Computed values

HSE06 ΔSCF on r2SCAN geometries gives substitutional arsenic next to substitutional bismuth (As_Ge–Bi_Ge) in diamond-cubic germanium (at the measured lattice, charge 0, atom: Ge with 1 As at 2.44 Å and 3 Ge at 2.45 to 2.46 Å, 2.4 Å from the defect) (remark: such values missed their lab check; one k-point can split like atoms by about 0.3 eV) a Ge 2p core-level shift relative to the perfect crystal of 0.06 eV.
PBEsol on HSE06 geometries predicts that a substitutional magnesium impurity at the aluminum site next to a substitutional magnesium impurity at the aluminum site (Mg_Al–Mg_Al) in w-aluminum nitride (charge 0, spin 1, about Cs symmetry, nucleus: Al with 4 N at 1.87 to 1.91 Å, 2.93 Å from the atom with the most spin) (remark: the isotropic part lacks core polarization) has a ²⁷Al Fermi contact coupling A_iso of -4.94 MHz and a ²⁷Al anisotropic hyperfine constant b (A∥ = a + 2b) of 0.50 MHz.
rev-vdW-DF2 predicts that the Cl adatom on the Si-terminated Mo3Si(110) surface (1.5 Cl atoms/nm², most stable site) has a Cl height above the topmost atoms of the clean surface of 1.79 Å, a nearest-neighbor Cl–Si distance of 2.25 Å, a nearest-neighbor Cl–Mo distance of 2.66 Å and a q_Bader(Cl) of -0.66 e.
optB88-vdW//rev-vdW-DF2 predicts that the reaction Al(CH3)3* → Al(CH3)2* + CH3* on Al-terminated RuAl(100) precovered with 1.9 dmbd per nm² (1.61 nm² cell, dmbd: 2,3-dimethylbutadiene) (remark: the same calculation in rev-vdW-DF2 missed its lab check on clean surfaces' barriers) has a forward activation barrier from the adsorbed reactant of 1.11 eV and a transition-state energy relative to the gas-phase reactant of -0.08 eV.
DFT-r2SCAN gives an isolated 1.5 nm thick (100) slab of triniobium aluminide (Pm-3n, No. 223) (11 atomic layers, both faces Al/Nb-terminated) (remark: this method missed its lab check on elements' work functions; magnetic here, unlike the bulk, perhaps spuriously) a workfunction ϕ of 4.20 eV.
HISS gives substitutional arsenic next to substitutional antimony (As_Si–Sb_Si) in diamond cubic silicon (Fd-3m, No. 227) (net spin 0 μB at charge +2 and 1 μB at charge +1) (remark: the pair isn't bound at some charges; such values missed their lab check) a PL FWHM (0 K, electron capture, initial charge +2) of 0.06 eV and a FWHM at 0 K of the luminescence from hole capture by a centre of charge +1 of 0.15 eV.
ωB97M-V//ωB97X-D3(BJ) predicts that the AlF3···CH3SH precursor complex on the gas-phase protolysis pathway to Al(CH3S)F2 + HF (singlet) (remark: not checked against measurements) has an enthalpy relative to the separated reactants at 298 K of -103.8 kJ/mol.
HSE06 ΔSCF on r2SCAN geometries predicts that a Ga atom (neighbours O at 1.83, 1.86 and 1.88 Å; H at 1.56 Å; nearest metal Ga at 3.19 Å; 1.56 Å from the defect) at an O vacancy holding one H (charge +1; as H on metal; the missing O was bonded to 3 Ga; nearest metals Ga at 1.7 Å, Ga at 2.3 Å, Ga at 2.5 Å, Ga at 2.9 Å and Ga at 3.3 Å) in amorphous GaZnO_x (Ga/Zn = 5/1) (remark: not checked against measurements; a learned potential made the glass; without the cell's charged background, about 0.2 eV higher per unit of positive charge) has an EB(Ga 2p) − ⟨EB(Ga 2p, defect-free film)⟩ of -0.68 eV.
ωB97M-V//ωB97X-D3(BJ) gives the bimolecular gas-phase abstraction step GeH3 + ScCl3 → GeH3Cl + ScCl2 (remark: this method missed its lab check on transition metals' reaction enthalpies) a ΔH_rxn at 298 K of 78.5 kJ/mol, a Gibbs free energy of reaction at 100 °C and 1 bar of 81.5 kJ/mol, a Gibbs free energy of reaction at 200 °C and 1 bar of 82.4 kJ/mol, a Gibbs free energy of reaction at 300 °C and 1 bar of 83.4 kJ/mol and a Gibbs free energy of reaction at 400 °C and 1 bar of 84.3 kJ/mol.
DFT-HSE06 gives missing O atom with 2 F atoms added, near the boundary of monoclinic HfO2(001) on amorphous SiO2 (1.5 Å into the monoclinic HfO2 from interface 1) (remark: one site in one model; shallow levels aren't counted) a stable charge state (EF at VBM of monoclinic HfO2) of 0.00 e and a charge state of lowest formation energy, Fermi level at the CBM of monoclinic HfO2 of -1 e.
LC-ωPBE-D3(BJ)/SMD//B3LYP-D4 with no outer waters predicts that the aqueous conversion of [WO(C2O4)(OH)(H2O)2] (distorted octahedral, doublet, ligand bound by 2 carboxyl O) to [WO(C2O4)(OH)(H2O)] (trigonal bipyramidal, doublet, ligand bound by 2 carboxyl O) (balanced by liquid water; ligand, in any protonation state: oxalate) (remark: not checked against measurements) has a change in standard Gibbs free energy at 25 °C of 13.6 kJ/mol.
DFT-PBEsol predicts that a 6-atom Pt cluster on W(110), with half a layer of O in threefold hollows (2×1) (lowest form found, unreacted with the surface) (remark: the same calculation in r2SCAN+rVV10 missed its lab check; a larger cell may hold a lower, longer shape; rests on an intact structure that is metastable against reacting with the surface) has a −E_form per atom of the adsorbed cluster, relative to isolated adatoms (positive = stable) of -0.38 eV, an energy to remove one atom from the cluster as an isolated adatom of -0.09 eV, an energy per metal atom referenced to the bulk phase of the metal of 0.77 eV, a fragmentation energy into adsorbed clusters of 4 and 2 atoms of -1.38 eV and a fragmentation energy into adsorbed clusters of 3 and 3 atoms of -3.48 eV.
HSE06-D3(BJ)//r2SCAN+rVV10 predicts that the reaction O-H* + W(NtBu)2(NMe2)2 → O-W(NtBu)2(NMe2)* + HNMe2 (first ligand exchange) on hydroxylated monoclinic HfO2(-111) surface with terminal and bridging OH densities of 2.3 and 2.3 nm⁻², respectively (1.31 nm² cell) (remark: r2SCAN+rVV10 missed its lab check on barriers; a lower path may exist; the path ends above the lowest product, and the step's own rise may be far lower) has a maximum uphill energy along the full pathway through desorption, from any state to any later one of 0.92 eV.
RPBE-D3(0) on r2SCAN+rVV10 geometries gives atomic hydrogen (one atom) on freestanding 1L 1H-MoS2 with one vacancy in the top S sublayer (at the transition state for passing through) a total magnetization of 1 μ_B.
optB86b-vdW on r2SCAN geometries gives Ga on Ta's site in Ta4N3 (I4/mmm) (vacancy-ordered rock-salt structure, the lowest of the inequivalent sites) (remark: not checked against measurements) a dissolution energy of Ga with elemental bulk Ga and Ta as reference states of 2.31 eV.
r2SCAN+rVV10//rev-vdW-DF2 gives Mo(CH2CHCHCH2)3 adsorbed on Mo(110) precovered with 9.1 CO per nm² (1.75 nm² cell) (remark: the same calculation in rev-vdW-DF2 missed its lab check on clean surfaces; the program warned about an electronic state; includes a transfer of charge that depends on the cell, and is probably overstated; an adsorbed state may be short-lived; it binds differently on the clean surface) a change in adsorption energy relative to the clean surface (positive = weaker binding) of 6.16 eV.